Relaxed structures from a DFT study of interstitial Be at the Sb core of the 90° Shockley partial in GaSb (F-43m)

They can include metastable forms and reference structures, such as a clean host or a free molecule. Learned potentials proposed many of the starting structures, and made any amorphous part.

The defect in the dipole's cell (BeGa288Sb288), relaxed in r2SCAN:
577
Lattice="21.2393 -21.3152 0.0118 23.7565 21.3152 -0.032 0 0 17.3492" pbc="T T T"
Sb 22.119 -18.208 0.032
Ga 24.595 -17.315 0.026
Sb 24.48 -14.659 0.016
Sb 16.992 -14.622 0.014
Ga 19.495 -13.744 0.017
Ga 26.947 -13.735 0.008
Sb 11.886 -11.117 0.014
Sb 19.451 -11.082 0.014
Sb 26.901 -11.1 0.003
Ga 21.957 -10.208 0.009
Sb 21.984 -7.548 0.012
Ga 31.882 -6.838 0.001
Ga 16.984 -6.651 0.004
Ga 24.489 -6.664 0.008
Ga 9.317 -6.625 0.016
Sb 31.856 -4.232 0.004
Sb 39.232 -4.06 -0.007
Sb 9.225 -3.956 0.023
Sb 17.106 -3.987 0.001
Sb 24.597 -4.006 0.017
Ga 4.171 -3.103 0.027
Ga 19.657 -3.114 0.009
Ga 27.104 -3.115 0.012
Sb 20.013 -0.466 0.009
Sb 27.364 -0.462 0.022
Sb 41.419 -0.45 0.001
Ga 22.531 0.448 0.004
Ga 38.943 0.509 0.009
Sb 30.487 2.995 0
Sb 22.86 3.098 0.001
Sb 38.377 3.123 -0.006
Sb 15.524 3.229 0.002
Ga 33.177 3.729 0.022
Ga 25.386 3.998 0.001
Ga 40.874 4.033 -0.009
Ga 18.001 4.053 0
Sb 33.132 6.486 -0.013
Sb 18.076 6.686 -0.007
Sb 25.513 6.66 -0.003
Ga 28.036 7.542 -0.004
Ga 35.636 7.493 -0.01
Ga 20.563 7.555 -0.006
Sb 20.593 10.2 -0.011
Sb 28.076 10.209 -0.008
Ga 15.622 11.058 -0.012
Ga 23.078 11.104 -0.01
Ga 30.595 11.092 -0.011
Sb 15.599 13.696 -0.014
Sb 23.045 13.761 -0.011
Sb 30.568 13.766 -0.013
Ga 18.067 14.605 -0.02
Ga 25.537 14.654 -0.009
Sb 25.432 17.313 -0.008
Ga 20.435 18.196 -0.017
Sb 3.819 -0.443 0.121
Ga 8.6 0.435 0.087
Ga 29.883 0.367 0.055
Ga 1.294 0.457 0.074
Ga 14.945 0.67 0.343
Ga 12.659 0.663 1.349
Be 33.306 -0.207 1.463
Sb 13.234 -3.867 2.011
Sb 11.879 3.155 2.031
Sb 30.64 -11.079 2.147
Ga 35.582 -6.67 2.122
Ga 13.179 -6.559 2.099
Sb 35.512 -4.012 2.069
Ga 15.86 -3.052 2.15
Ga 37.977 -3.142 2.125
Sb 37.775 -0.481 2.117
Ga 29.207 3.96 2.139
Ga 7.041 4.063 2.132
Ga 14.294 4.145 2.132
Sb 29.302 6.636 2.15
Ga 31.854 7.484 2.13
Ga 9.428 7.604 2.107
Sb 31.879 10.185 2.143
Sb 19.313 13.718 2.141
Sb 18.375 -18.195 2.206
Ga 20.866 -17.3 2.203
Sb 20.746 -14.645 2.19
Sb 28.197 -14.612 2.16
Ga 15.698 -13.758 2.186
Ga 23.239 -13.762 2.184
Sb 15.673 -11.082 2.175
Sb 23.195 -11.106 2.179
Ga 33.143 -10.251 2.167
Ga 10.631 -10.178 2.183
Ga 18.19 -10.195 2.185
Ga 25.684 -10.213 2.179
Sb 25.707 -7.564 2.178
Sb 33.13 -7.62 2.176
Sb 10.643 -7.476 2.179
Sb 18.22 -7.526 2.193
Ga 20.744 -6.657 2.185
Ga 28.201 -6.696 2.167
Sb 28.28 -4.052 2.177
Sb 5.471 -3.969 2.203
Sb 20.864 -3.995 2.197
Ga 30.765 -3.203 2.17
Ga 23.389 -3.099 2.188
Ga 7.979 -3.024 2.236
Sb 31.09 -0.588 2.18
Sb 16.408 -0.433 2.246
Sb 23.676 -0.445 2.209
Ga 18.901 0.439 2.207
Ga 26.203 0.461 2.202
Ga 42.56 0.474 2.184
Sb 34.534 2.923 2.222
Sb 4.603 3.106 2.185
Sb 19.157 3.095 2.169
Sb 26.629 3.102 2.163
Ga 37.019 3.95 2.17
Ga 21.653 3.993 2.174
Sb 36.949 6.629 2.159
Sb 21.776 6.651 2.165
Sb 14.357 6.758 2.161
Ga 16.856 7.558 2.159
Ga 24.276 7.554 2.164
Sb 16.865 10.191 2.15
Sb 24.32 10.216 2.161
Ga 19.348 11.075 2.15
Ga 26.825 11.11 2.16
Sb 26.803 13.776 2.163
Ga 21.783 14.637 2.153
Ga 29.312 14.677 2.162
Sb 21.674 17.292 2.153
Ga 24.145 18.193 2.158
Sb 23.817 20.856 2.18
Ga 35.242 0.219 2.345
Ga 5.101 0.462 2.279
Sb 7.688 -0.359 2.429
Sb 12.676 -0.38 3.879
Ga 12.082 -2.98 4.231
Ga 10.682 4.106 4.232
Ga 26.969 -13.747 4.343
Sb 19.445 -11.104 4.35
Sb 26.931 -11.093 4.34
Ga 14.394 -10.171 4.335
Ga 21.951 -10.218 4.348
Ga 29.418 -10.2 4.323
Sb 21.991 -7.556 4.347
Sb 29.437 -7.555 4.334
Sb 14.414 -7.475 4.309
Ga 24.493 -6.655 4.345
Ga 31.933 -6.688 4.339
Sb 39.213 -4.091 4.28
Sb 24.617 -3.997 4.348
Sb 31.995 -4.041 4.346
Ga 27.123 -3.098 4.343
Sb 27.453 -0.448 4.337
Ga 29.988 0.441 4.34
Ga 38.885 0.405 4.33
Sb 38.326 3.038 4.347
Sb 15.444 3.102 4.279
Sb 22.87 3.099 4.342
Sb 30.449 3.074 4.315
Sb 8.212 3.226 4.332
Ga 33.075 3.876 4.293
Ga 17.935 3.974 4.33
Ga 25.398 4.005 4.332
Ga 40.822 3.99 4.349
Sb 18.051 6.628 4.322
Sb 33.098 6.576 4.306
Sb 10.663 6.737 4.257
Sb 25.526 6.669 4.329
Ga 20.539 7.53 4.331
Ga 35.628 7.497 4.321
Ga 13.141 7.597 4.332
Ga 28.053 7.554 4.317
Sb 13.131 10.219 4.329
Sb 20.573 10.186 4.324
Sb 28.101 10.229 4.321
Ga 15.619 11.079 4.298
Ga 23.063 11.089 4.328
Ga 30.626 11.131 4.309
Sb 15.585 13.715 4.273
Sb 23.025 13.749 4.326
Sb 30.634 13.824 4.318
Ga 18.066 14.588 4.298
Ga 25.517 14.639 4.328
Sb 25.401 17.299 4.331
Ga 20.414 18.186 4.315
Sb 22.127 -18.203 4.371
Ga 24.606 -17.301 4.365
Sb 16.97 -14.662 4.357
Sb 24.488 -14.646 4.352
Ga 19.475 -13.768 4.359
Sb 11.885 -11.116 4.351
Ga 16.957 -6.617 4.361
Ga 9.4 -6.511 4.356
Sb 17.045 -3.942 4.372
Sb 9.423 -3.796 4.364
Ga 34.5 -3.221 4.387
Ga 4.132 -3.117 4.36
Ga 19.616 -3.094 4.362
Sb 3.759 -0.457 4.376
Sb 41.395 -0.466 4.355
Sb 19.957 -0.443 4.444
Ga 15.16 0.428 4.399
Ga 1.24 0.455 4.378
Ga 22.491 0.452 4.4
Ga 8.803 0.661 4.694
Sb 35.063 -0.657 4.814
Ga 11.083 0.649 5.703
Sb 37.575 -0.698 6.356
Sb 11.834 3.14 6.379
Ga 9.43 7.576 6.443
Sb 18.366 -18.222 6.544
Ga 20.858 -17.313 6.541
Sb 20.742 -14.654 6.529
Sb 28.189 -14.611 6.526
Ga 15.639 -13.819 6.514
Ga 23.237 -13.763 6.524
Sb 15.648 -11.126 6.499
Sb 23.2 -11.103 6.516
Sb 30.632 -11.103 6.484
Ga 33.117 -10.252 6.501
Ga 10.629 -10.179 6.517
Ga 18.17 -10.23 6.514
Ga 25.691 -10.199 6.504
Sb 18.22 -7.558 6.51
Sb 33.112 -7.63 6.502
Sb 10.641 -7.48 6.523
Sb 25.723 -7.544 6.509
Ga 35.616 -6.868 6.506
Ga 20.744 -6.673 6.513
Ga 28.219 -6.654 6.5
Ga 13.173 -6.561 6.496
Sb 35.592 -4.27 6.53
Sb 5.445 -4.005 6.514
Sb 20.876 -4.01 6.513
Sb 28.322 -4 6.508
Sb 13.221 -3.867 6.485
Ga 38.01 -3.304 6.48
Ga 7.941 -3.052 6.512
Ga 23.404 -3.107 6.516
Ga 30.822 -3.129 6.517
Sb 23.751 -0.457 6.525
Sb 31.106 -0.477 6.531
Ga 26.266 0.464 6.509
Sb 34.233 3.003 6.528
Sb 4.599 3.115 6.521
Sb 19.132 3.087 6.509
Sb 26.629 3.111 6.501
Ga 36.878 3.816 6.492
Ga 14.318 4.007 6.466
Ga 21.644 3.982 6.506
Ga 29.187 3.99 6.485
Ga 7.048 4.068 6.527
Sb 36.875 6.538 6.49
Sb 21.771 6.645 6.501
Sb 14.341 6.658 6.483
Sb 29.293 6.658 6.491
Ga 16.829 7.529 6.477
Ga 24.276 7.54 6.499
Ga 31.833 7.528 6.469
Sb 16.852 10.171 6.462
Sb 24.316 10.203 6.495
Sb 31.868 10.214 6.482
Ga 19.335 11.071 6.488
Ga 26.823 11.088 6.492
Sb 19.298 13.72 6.48
Sb 26.791 13.754 6.492
Ga 21.773 14.636 6.493
Ga 29.298 14.647 6.483
Sb 21.661 17.293 6.491
Ga 24.136 18.197 6.501
Sb 23.823 20.862 6.543
Ga 15.812 -3.012 6.562
Sb 7.35 -0.434 6.62
Ga 18.669 0.446 6.607
Ga 42.514 0.437 6.564
Ga 4.872 0.452 6.573
Sb 16.069 -0.351 6.749
Ga 33.599 0.392 6.691
Sb 11.075 -0.414 8.211
Sb 14.446 -7.527 8.641
Ga 34.437 -3.176 8.645
Ga 11.727 -3.01 8.558
Ga 10.696 4.087 8.563
Sb 10.651 6.715 8.61
Ga 13.136 7.564 8.645
Sb 13.126 10.193 8.646
Sb 15.624 13.605 8.646
Sb 22.132 -18.213 8.704
Ga 24.604 -17.308 8.699
Sb 16.937 -14.688 8.686
Sb 24.49 -14.651 8.69
Ga 19.451 -13.78 8.69
Ga 26.955 -13.716 8.681
Sb 11.883 -11.119 8.688
Sb 19.432 -11.111 8.687
Sb 26.92 -11.075 8.676
Ga 14.4 -10.21 8.668
Ga 21.944 -10.219 8.683
Ga 29.41 -10.205 8.651
Sb 21.985 -7.555 8.686
Sb 29.428 -7.563 8.664
Ga 16.981 -6.654 8.679
Ga 24.493 -6.657 8.681
Ga 31.92 -6.716 8.669
Ga 9.316 -6.625 8.69
Sb 31.981 -4.08 8.672
Sb 39.236 -4.1 8.673
Sb 9.225 -3.957 8.697
Sb 17.107 -3.99 8.675
Sb 24.618 -3.997 8.689
Ga 4.165 -3.113 8.7
Ga 19.656 -3.112 8.684
Ga 27.13 -3.092 8.679
Sb 34.924 -0.594 8.685
Sb 20.028 -0.464 8.69
Sb 41.19 -0.483 8.682
Sb 27.42 -0.439 8.699
Ga 38.517 0.342 8.689
Ga 1.279 0.447 8.75
Ga 22.554 0.448 8.689
Ga 29.934 0.47 8.692
Sb 38.246 3.014 8.665
Sb 8.275 3.11 8.665
Sb 22.869 3.099 8.679
Sb 30.404 3.103 8.679
Sb 15.528 3.229 8.676
Ga 25.4 3.994 8.679
Ga 32.987 3.985 8.666
Ga 40.781 3.953 8.663
Ga 18.004 4.059 8.67
Sb 18.076 6.694 8.658
Sb 25.518 6.657 8.674
Sb 33.065 6.651 8.666
Ga 28.042 7.534 8.673
Ga 35.618 7.49 8.661
Ga 20.564 7.564 8.666
Sb 20.586 10.212 8.661
Sb 28.077 10.203 8.668
Ga 15.637 10.988 8.652
Ga 23.077 11.103 8.663
Ga 30.594 11.089 8.661
Sb 23.037 13.759 8.66
Sb 30.568 13.763 8.66
Ga 18.066 14.574 8.66
Ga 25.533 14.646 8.664
Sb 25.423 17.305 8.664
Ga 20.422 18.197 8.662
Sb 3.809 -0.452 8.797
Ga 8.608 0.431 8.762
Ga 14.946 0.671 9.018
Ga 12.661 0.662 10.023
Sb 13.235 -3.864 10.684
Ga 33.597 0.396 10.666
Sb 11.879 3.152 10.706
Sb 28.193 -14.618 10.831
Sb 15.649 -11.122 10.845
Sb 23.2 -11.102 10.849
Sb 30.63 -11.094 10.815
Ga 33.126 -10.274 10.829
Ga 25.691 -10.2 10.849
Sb 33.114 -7.648 10.829
Sb 25.725 -7.547 10.848
Ga 35.614 -6.877 10.811
Ga 28.221 -6.662 10.835
Ga 13.179 -6.556 10.771
Sb 35.584 -4.274 10.762
Sb 28.325 -4.007 10.843
Ga 30.827 -3.14 10.834
Ga 15.86 -3.049 10.822
Sb 31.12 -0.489 10.843
Ga 42.48 0.44 10.808
Sb 34.246 3.003 10.805
Sb 19.159 3.103 10.843
Ga 36.892 3.82 10.839
Ga 21.658 3.997 10.849
Ga 7.042 4.058 10.803
Ga 14.295 4.141 10.806
Sb 36.879 6.541 10.833
Sb 21.776 6.656 10.839
Sb 14.359 6.752 10.835
Ga 16.862 7.541 10.837
Ga 9.423 7.592 10.776
Ga 24.279 7.552 10.842
Sb 16.873 10.168 10.834
Sb 24.319 10.214 10.836
Sb 31.868 10.22 10.841
Ga 19.347 11.075 10.834
Ga 26.828 11.103 10.839
Sb 19.308 13.72 10.834
Sb 26.803 13.77 10.837
Ga 21.779 14.633 10.828
Ga 29.313 14.668 10.84
Sb 21.667 17.288 10.826
Ga 24.136 18.19 10.828
Sb 23.767 20.848 10.833
Sb 18.369 -18.217 10.851
Ga 20.86 -17.307 10.858
Sb 20.741 -14.652 10.854
Ga 15.644 -13.816 10.856
Ga 23.235 -13.761 10.851
Ga 10.631 -10.172 10.859
Ga 18.169 -10.22 10.856
Sb 10.643 -7.471 10.852
Sb 18.212 -7.543 10.863
Ga 20.738 -6.665 10.855
Sb 5.472 -3.977 10.875
Sb 20.865 -3.999 10.866
Ga 37.998 -3.297 10.862
Ga 23.392 -3.097 10.854
Ga 7.979 -3.028 10.909
Sb 16.411 -0.431 10.919
Sb 23.717 -0.445 10.892
Ga 18.902 0.446 10.878
Ga 5.109 0.457 10.943
Ga 26.265 0.458 10.899
Sb 4.607 3.1 10.855
Sb 26.627 3.107 10.864
Ga 29.19 3.979 10.873
Sb 29.294 6.652 10.856
Ga 31.83 7.535 10.856
Sb 37.558 -0.687 11.037
Sb 7.693 -0.362 11.1
Sb 35 -0.702 12.562
Sb 12.674 -0.38 12.552
Ga 34.49 -3.293 12.927
Ga 12.082 -2.979 12.905
Ga 10.68 4.104 12.906
Sb 10.661 6.733 12.928
Sb 22.127 -18.203 13.027
Ga 24.606 -17.302 13.029
Sb 16.974 -14.659 13.019
Sb 24.487 -14.648 13.019
Ga 19.479 -13.766 13.022
Ga 26.968 -13.751 13.012
Sb 11.888 -11.108 13.023
Sb 19.447 -11.102 13.019
Sb 26.927 -11.099 13.01
Ga 14.398 -10.166 13.002
Ga 21.953 -10.217 13.016
Ga 29.414 -10.211 12.99
Sb 21.991 -7.556 13.016
Sb 29.431 -7.567 13.001
Sb 14.416 -7.471 12.979
Ga 24.494 -6.655 13.011
Ga 31.93 -6.713 12.993
Ga 16.959 -6.614 13.029
Ga 9.399 -6.51 13.032
Sb 31.976 -4.069 13.009
Sb 39.233 -4.093 13.043
Sb 24.614 -3.996 13.013
Sb 17.047 -3.94 13.042
Sb 9.423 -3.796 13.038
Ga 4.135 -3.118 13.028
Ga 19.618 -3.091 13.03
Ga 27.121 -3.101 13.005
Sb 3.762 -0.458 13.03
Sb 41.396 -0.466 13.029
Ga 1.244 0.455 13.01
Sb 38.345 3.042 12.985
Sb 15.443 3.102 12.955
Sb 22.869 3.101 13.022
Sb 8.21 3.224 13.006
Ga 33.081 3.907 13.014
Ga 17.933 3.975 13.008
Ga 25.397 4.008 13.028
Ga 40.84 3.994 12.981
Sb 18.049 6.629 13.008
Sb 33.101 6.599 13.022
Sb 25.524 6.672 13.014
Ga 20.538 7.528 13.007
Ga 35.636 7.508 12.998
Ga 13.139 7.592 13.003
Ga 28.05 7.558 13.022
Sb 13.13 10.213 12.994
Sb 20.573 10.183 13.004
Sb 28.1 10.232 13.01
Ga 15.634 11.029 12.997
Ga 23.062 11.088 13.004
Ga 30.625 11.135 13.014
Sb 15.615 13.652 12.985
Sb 23.027 13.748 12.999
Sb 30.633 13.826 13.006
Ga 18.076 14.581 13.015
Ga 25.518 14.639 13
Sb 25.404 17.299 12.997
Ga 20.43 18.185 13.001
Sb 27.509 -0.456 13.064
Sb 19.959 -0.441 13.111
Ga 15.158 0.429 13.071
Ga 30.077 0.439 13.059
Ga 38.883 0.402 13.064
Ga 22.494 0.452 13.064
Sb 30.471 3.08 13.052
Ga 8.803 0.66 13.367
Ga 11.082 0.65 14.379
Ga 35.312 0.478 14.898
Sb 35.595 -4.191 15.131
Sb 34.559 3.043 15.115
Sb 11.831 3.142 15.055
Ga 14.315 4.011 15.142
Ga 9.432 7.578 15.114
Sb 18.38 -18.201 15.195
Ga 20.87 -17.306 15.199
Sb 20.747 -14.648 15.196
Sb 28.188 -14.61 15.198
Ga 23.239 -13.77 15.192
Ga 15.711 -13.746 15.185
Sb 15.68 -11.074 15.169
Sb 23.19 -11.113 15.187
Sb 30.637 -11.101 15.154
Ga 10.631 -10.18 15.195
Ga 18.198 -10.199 15.186
Ga 25.678 -10.226 15.176
Ga 33.128 -10.248 15.166
Sb 25.69 -7.578 15.181
Sb 33.122 -7.624 15.165
Sb 10.642 -7.481 15.198
Sb 18.232 -7.536 15.181
Ga 35.62 -6.812 15.159
Ga 20.755 -6.661 15.184
Ga 28.182 -6.724 15.17
Ga 13.174 -6.561 15.169
Sb 28.225 -4.086 15.177
Sb 5.444 -3.997 15.189
Sb 20.879 -4.002 15.182
Sb 13.221 -3.867 15.159
Ga 30.708 -3.298 15.192
Ga 37.989 -3.163 15.194
Ga 23.405 -3.105 15.186
Ga 7.942 -3.05 15.186
Ga 15.812 -3.013 15.235
Sb 23.739 -0.455 15.193
Ga 4.866 0.455 15.235
Ga 26.248 0.466 15.185
Ga 42.602 0.471 15.186
Sb 4.592 3.117 15.193
Sb 19.126 3.084 15.185
Sb 26.639 3.109 15.193
Ga 21.636 3.98 15.18
Ga 29.212 3.971 15.218
Ga 37.072 3.99 15.154
Ga 7.044 4.069 15.199
Sb 21.767 6.642 15.176
Sb 29.302 6.644 15.189
Sb 14.337 6.662 15.16
Sb 36.961 6.657 15.164
Ga 16.828 7.528 15.17
Ga 24.268 7.545 15.177
Ga 31.853 7.492 15.201
Sb 16.853 10.17 15.173
Sb 24.314 10.207 15.172
Sb 31.877 10.191 15.181
Ga 19.339 11.06 15.174
Ga 26.819 11.098 15.172
Sb 19.314 13.708 15.177
Sb 26.791 13.762 15.167
Ga 21.785 14.636 15.171
Ga 29.296 14.656 15.163
Sb 21.684 17.294 15.169
Ga 24.156 18.201 15.173
Sb 23.879 20.87 15.192
Sb 31.07 -0.697 15.296
Sb 37.756 -0.491 15.265
Sb 7.347 -0.432 15.29
Ga 18.662 0.444 15.274
Sb 16.064 -0.352 15.42
Sb 33.666 -0.707 16.544
Sb 11.07 -0.412 16.888
Ga 34.258 -3.256 17.177
Ga 11.727 -3.009 17.233
Ga 10.695 4.095 17.239
Ga 29.392 -10.25 17.327
Ga 14.407 -10.204 17.343
Sb 29.383 -7.622 17.34
Sb 14.448 -7.522 17.316
Sb 8.271 3.116 17.34
Sb 10.652 6.726 17.286
Ga 13.137 7.579 17.321
Sb 13.127 10.212 17.323
